compound & case & functional & remark & NQCC C_Q for Ga-71 [MHz] & quadrupolar asymmetry parameter ηQ \\
\hline
amorphous InGaZnO4 (cooled at 3 K/ps) & Ga atom (bonded to 4 O; 3.89 Å from the defect) at an O vacancy (charge 0; the missing O was bonded to 3 In; nearest metals In at 1.9 Å, In at 2.0 Å, In at 2.1 Å, Zn at 2.9 Å and Ga at 3.4 Å) & r2SCAN & such values missed their lab check; a learned potential made the glass & 22.2 & 0.15 \\